Simulation summary

With r²SCAN shifted to the HSE06 gap, we obtain for Y2AgAuO4 [P-6m2, No. 187] an energy at which direct absorption first reaches 1 per micrometre of 3.68 eV, a calculated absorption onset energy minus bandgap of 0.24 eV, an energy at which direct absorption first reaches 10 per micrometre of 3.99 eV, a coefficient of direct absorption for 589 nm light of 0.00 per μm and an ideal solar cell efficiency for a 0.5 μm thick absorber with direct absorption only of 0.6 %.
With r²SCAN shifted to the HSE06 gap, we obtain for Na5Li3Ti5O14 [P1, No. 1] an energy at which direct absorption first reaches 1 per micrometre of 4.99 eV, a calculated absorption onset energy minus bandgap of 0.11 eV, an energy at which direct absorption first reaches 10 per micrometre of 5.06 eV, a coefficient of direct absorption for 589 nm light of 0.00 per μm and an ideal solar cell efficiency for a 0.5 μm thick absorber with direct absorption only of 0.0 %.
Calculations on Pr(NH2SO3)3·2H2O [P-1, No. 2] with r²SCAN+rVV10 shifted to the HSE06 gap (remark: 4f levels left out) yield an energy at which direct absorption first reaches 1 per micrometre of 7.48 eV, a calculated absorption onset energy minus bandgap of 0.06 eV, an energy at which direct absorption first reaches 10 per micrometre of 7.73 eV, a coefficient of direct absorption for 589 nm light of 0.00 per μm and an ideal solar cell efficiency for a 0.5 μm thick absorber with direct absorption only of 0.0 %.
Calculations on PbMn(PO4)2 [C2/m, No. 12] with r²SCAN+U shifted to the HSE06 gap yield an energy at which direct absorption first reaches 1 per micrometre of 3.32 eV, a calculated absorption onset energy minus bandgap of 0.10 eV, an energy at which direct absorption first reaches 10 per micrometre of 3.42 eV, a coefficient of direct absorption for 589 nm light of 0.00 per μm and an ideal solar cell efficiency for a 0.5 μm thick absorber with direct absorption only of 2.2 %.
Calculations on RaCoCl4 [I41/amd, No. 141] with r²SCAN+U+rVV10 shifted to the HSE06 gap yield an energy at which direct absorption first reaches 1 per micrometre of 4.81 eV, a calculated absorption onset energy minus bandgap of 0.03 eV, an energy at which direct absorption first reaches 10 per micrometre of 4.90 eV, a coefficient of direct absorption for 589 nm light of 0.00 per μm and an ideal solar cell efficiency for a 0.5 μm thick absorber with direct absorption only of 0.0 %.
Calculations on Tl2Pb2Ge2O7 [P-3m1, No. 164] with r²SCAN shifted to the HSE06 gap yield an energy at which direct absorption first reaches 1 per micrometre of 4.00 eV, a calculated absorption onset energy minus bandgap of 0.48 eV, an energy at which direct absorption first reaches 10 per micrometre of 4.44 eV, a coefficient of direct absorption for 589 nm light of 0.00 per μm and an ideal solar cell efficiency for a 0.5 μm thick absorber with direct absorption only of 0.2 %.
With r²SCAN shifted to the HSE06 gap, we obtain for KBaTaO4 [I4mm] an energy at which direct absorption first reaches 1 per micrometre of 4.74 eV, a calculated absorption onset energy minus bandgap of 1.22 eV, an energy at which direct absorption first reaches 10 per micrometre of 5.10 eV, a coefficient of direct absorption for 589 nm light of 0.00 per μm and an ideal solar cell efficiency for a 0.5 μm thick absorber with direct absorption only of 0.0 %.
With r²SCAN shifted to the HSE06 gap, we obtain for AlRhO3 [P63/mmc] an energy at which direct absorption first reaches 1 per micrometre of 3.89 eV, a calculated absorption onset energy minus bandgap of 0.04 eV, an energy at which direct absorption first reaches 10 per micrometre of 4.09 eV, a coefficient of direct absorption for 589 nm light of 0.00 per μm and an ideal solar cell efficiency for a 0.5 μm thick absorber with direct absorption only of 0.1 %.
Calculations on La3Y13O24 [C2] with r²SCAN shifted to the HSE06 gap yield an energy at which direct absorption first reaches 1 per micrometre of 5.42 eV, a calculated absorption onset energy minus bandgap of 0.20 eV, an energy at which direct absorption first reaches 10 per micrometre of 6.24 eV, a coefficient of direct absorption for 589 nm light of 0.00 per μm and an ideal solar cell efficiency for a 0.5 μm thick absorber with direct absorption only of 0.0 %.
Calculations on Rb3(B12H12)Cl [R-3m, No. 166] with r²SCAN shifted to the HSE06 gap yield an energy at which direct absorption first reaches 1 per micrometre of 6.56 eV, a calculated absorption onset energy minus bandgap of 0.14 eV, an energy at which direct absorption first reaches 10 per micrometre of 7.39 eV, a coefficient of direct absorption for 589 nm light of 0.00 per μm and an ideal solar cell efficiency for a 0.5 μm thick absorber with direct absorption only of 0.0 %.
Calculations on Cd3(SeO3)2(SeO4) [P21] with r²SCAN shifted to the HSE06 gap yield an energy at which direct absorption first reaches 1 per micrometre of 5.13 eV, a calculated absorption onset energy minus bandgap of 0.16 eV, an energy at which direct absorption first reaches 10 per micrometre of 5.47 eV, a coefficient of direct absorption for 589 nm light of 0.00 per μm and an ideal solar cell efficiency for a 0.5 μm thick absorber with direct absorption only of 0.0 %.
Calculations on NaNO2 [Imm2] with r²SCAN shifted to the HSE06 gap yield an energy at which direct absorption first reaches 1 per micrometre of 4.58 eV, a calculated absorption onset energy minus bandgap of 0.19 eV, an energy at which direct absorption first reaches 10 per micrometre of 4.59 eV, a coefficient of direct absorption for 589 nm light of 0.00 per μm and an ideal solar cell efficiency for a 0.5 μm thick absorber with direct absorption only of 0.0 %.
Calculations on K3PuSi2O7 [Cmcm, No. 63] with r²SCAN shifted to the HSE06 gap yield an energy at which direct absorption first reaches 1 per micrometre of 3.18 eV, a calculated absorption onset energy minus bandgap of 0.37 eV, an energy at which direct absorption first reaches 10 per micrometre of 5.41 eV, a coefficient of direct absorption for 589 nm light of 0.00 per μm and an ideal solar cell efficiency for a 0.5 μm thick absorber with direct absorption only of 1.7 %.
With r²SCAN+U shifted to the HSE06 gap, we obtain for TlCoSbF6 [P3, No. 143] an energy at which direct absorption first reaches 1 per micrometre of 4.84 eV, a calculated absorption onset energy minus bandgap of 0.03 eV, an energy at which direct absorption first reaches 10 per micrometre of 5.73 eV, a coefficient of direct absorption for 589 nm light of 0.00 per μm and an ideal solar cell efficiency for a 0.5 μm thick absorber with direct absorption only of 0.0 %.
Calculations on KS2F9 [P-1, No. 2] with r²SCAN+rVV10 shifted to the HSE06 gap yield an energy at which direct absorption first reaches 1 per micrometre of 5.59 eV, a calculated absorption onset energy minus bandgap of 0.02 eV, an energy at which direct absorption first reaches 10 per micrometre of 5.59 eV, a coefficient of direct absorption for 589 nm light of 0.00 per μm and an ideal solar cell efficiency for a 0.5 μm thick absorber with direct absorption only of 0.0 %.
With r²SCAN+rVV10 shifted to the HSE06 gap, we obtain for CsTl2InCl4 [P2/m] an energy at which direct absorption first reaches 1 per micrometre of 3.10 eV, a calculated absorption onset energy minus bandgap of 0.04 eV, an energy at which direct absorption first reaches 10 per micrometre of 3.79 eV, a coefficient of direct absorption for 589 nm light of 0.00 per μm and an ideal solar cell efficiency for a 0.5 μm thick absorber with direct absorption only of 3.4 %.
With r²SCAN shifted to the HSE06 gap, we obtain for LiTlSiF6 [P312, No. 149] an energy at which direct absorption first reaches 1 per micrometre of 6.53 eV, a calculated absorption onset energy minus bandgap of 0.21 eV, an energy at which direct absorption first reaches 10 per micrometre of 6.56 eV, a coefficient of direct absorption for 589 nm light of 0.00 per μm and an ideal solar cell efficiency for a 0.5 μm thick absorber with direct absorption only of 0.0 %.
With r²SCAN shifted to the HSE06 gap, we obtain for Rb2PO3 [C2/m, No. 12] an energy at which direct absorption first reaches 1 per micrometre of 5.70 eV, a calculated absorption onset energy minus bandgap of 0.30 eV, an energy at which direct absorption first reaches 10 per micrometre of 7.32 eV, a coefficient of direct absorption for 589 nm light of 0.00 per μm and an ideal solar cell efficiency for a 0.5 μm thick absorber with direct absorption only of 0.0 %.
Calculations on strontium dicarbide [Immm, No. 71] with r²SCAN shifted to the HSE06 gap yield an energy at which direct absorption first reaches 1 per micrometre of 4.28 eV, a calculated absorption onset energy minus bandgap of 0.36 eV, an energy at which direct absorption first reaches 10 per micrometre of 4.73 eV, a coefficient of direct absorption for 589 nm light of 0.00 per μm and an ideal solar cell efficiency for a 0.5 μm thick absorber with direct absorption only of 0.0 %.
Calculations on K3YU2O9 [P-3m1] with r²SCAN shifted to the HSE06 gap + spin-orbit coupling yield an energy at which direct absorption first reaches 1 per micrometre of 3.62 eV, a calculated absorption onset energy minus bandgap of 0.18 eV, an energy at which direct absorption first reaches 10 per micrometre of 4.51 eV, a coefficient of direct absorption for 589 nm light of 0.00 per μm and an ideal solar cell efficiency for a 0.5 μm thick absorber with direct absorption only of 0.8 %.
Calculations on NaYCl4 [P2/c, No. 13] with r²SCAN+rVV10 shifted to the HSE06 gap yield an energy at which direct absorption first reaches 1 per micrometre of 6.19 eV, a calculated absorption onset energy minus bandgap of 0.15 eV, an energy at which direct absorption first reaches 10 per micrometre of 6.45 eV, a coefficient of direct absorption for 589 nm light of 0.00 per μm and an ideal solar cell efficiency for a 0.5 μm thick absorber with direct absorption only of 0.0 %.
Calculations on VF3 [P21/c] with r²SCAN+U shifted to the HSE06 gap yield an energy at which direct absorption first reaches 1 per micrometre of 3.18 eV, a calculated absorption onset energy minus bandgap of 0.30 eV, an energy at which direct absorption first reaches 10 per micrometre of 3.29 eV, a coefficient of direct absorption for 589 nm light of 0.00 per μm and an ideal solar cell efficiency for a 0.5 μm thick absorber with direct absorption only of 3.0 %.
With r²SCAN shifted to the HSE06 gap, we obtain for farringtonite tribasic magnesium phosphate [P21/c, No. 14] an energy at which direct absorption first reaches 1 per micrometre of 7.98 eV, a calculated absorption onset energy minus bandgap of 0.86 eV, an energy at which direct absorption first reaches 10 per micrometre of 8.80 eV, a coefficient of direct absorption for 589 nm light of 0.00 per μm and an ideal solar cell efficiency for a 0.5 μm thick absorber with direct absorption only of 0.0 %.
Calculations on Rb3LaCe2Se6 [C2/m, No. 12] with r²SCAN+rVV10 shifted to the HSE06 gap yield an energy at which direct absorption first reaches 1 per micrometre of 3.24 eV, a calculated absorption onset energy minus bandgap of 0.22 eV, an energy at which direct absorption first reaches 10 per micrometre of 5.08 eV, a coefficient of direct absorption for 589 nm light of 0.00 per μm and an ideal solar cell efficiency for a 0.5 μm thick absorber with direct absorption only of 1.4 %.
With r²SCAN+rVV10 shifted to the HSE06 gap, we obtain for C14H14CdN2O5S2 [C2/c] an energy at which direct absorption first reaches 1 per micrometre of 4.26 eV, a calculated absorption onset energy minus bandgap of 0.10 eV, an energy at which direct absorption first reaches 10 per micrometre of 4.37 eV, a coefficient of direct absorption for 589 nm light of 0.00 per μm and an ideal solar cell efficiency for a 0.5 μm thick absorber with direct absorption only of 0.0 %.
With r²SCAN+U shifted to the HSE06 gap, we obtain for NiMnO2(OH) [Cmc21, No. 36] an energy at which direct absorption first reaches 1 per micrometre of 3.78 eV, a calculated absorption onset energy minus bandgap of 0.15 eV, an energy at which direct absorption first reaches 10 per micrometre of 4.34 eV, a coefficient of direct absorption for 589 nm light of 0.00 per μm and an ideal solar cell efficiency for a 0.5 μm thick absorber with direct absorption only of 0.3 %.
With r²SCAN+rVV10 shifted to the HSE06 gap, we obtain for RbGaZrCl6 [P-31c, No. 163] an energy at which direct absorption first reaches 1 per micrometre of 3.66 eV, a calculated absorption onset energy minus bandgap of 0.03 eV, an energy at which direct absorption first reaches 10 per micrometre of 3.66 eV, a coefficient of direct absorption for 589 nm light of 0.00 per μm and an ideal solar cell efficiency for a 0.5 μm thick absorber with direct absorption only of 0.7 %.
Calculations on InPO3 [P-421c, No. 114] with r²SCAN+rVV10 shifted to the HSE06 gap yield an energy at which direct absorption first reaches 1 per micrometre of 2.99 eV, a calculated absorption onset energy minus bandgap of 0.09 eV, an energy at which direct absorption first reaches 10 per micrometre of 3.59 eV, a coefficient of direct absorption for 589 nm light of 0.00 per μm and an ideal solar cell efficiency for a 0.5 μm thick absorber with direct absorption only of 4.4 %.
With r²SCAN+U shifted to the HSE06 gap, we obtain for Na3WF7 [Cm, No. 8] an energy at which direct absorption first reaches 1 per micrometre of 7.05 eV, a calculated absorption onset energy minus bandgap of 3.28 eV, an energy at which direct absorption first reaches 10 per micrometre of 7.70 eV, a coefficient of direct absorption for 589 nm light of 0.00 per μm and an ideal solar cell efficiency for a 0.5 μm thick absorber with direct absorption only of 0.0 %.
With r²SCAN+U shifted to the HSE06 gap, we obtain for RbMn(NO2)3 [R3] an energy at which direct absorption first reaches 1 per micrometre of 4.00 eV, a calculated absorption onset energy minus bandgap of 0.08 eV, an energy at which direct absorption first reaches 10 per micrometre of 4.17 eV, a coefficient of direct absorption for 589 nm light of 0.00 per μm and an ideal solar cell efficiency for a 0.5 μm thick absorber with direct absorption only of 0.0 %.
Calculations on Y5GaS9 [P-1] with r²SCAN+rVV10 shifted to the HSE06 gap yield an energy at which direct absorption first reaches 1 per micrometre of 3.29 eV, a calculated absorption onset energy minus bandgap of 0.47 eV, an energy at which direct absorption first reaches 10 per micrometre of 3.75 eV, a coefficient of direct absorption for 589 nm light of 0.00 per μm and an ideal solar cell efficiency for a 0.5 μm thick absorber with direct absorption only of 2.2 %.
Calculations on Ca3Ag2Br8 [C2/m, No. 12] with r²SCAN+rVV10 shifted to the HSE06 gap yield an energy at which direct absorption first reaches 1 per micrometre of 4.42 eV, a calculated absorption onset energy minus bandgap of 0.04 eV, an energy at which direct absorption first reaches 10 per micrometre of 4.82 eV, a coefficient of direct absorption for 589 nm light of 0.00 per μm and an ideal solar cell efficiency for a 0.5 μm thick absorber with direct absorption only of 0.0 %.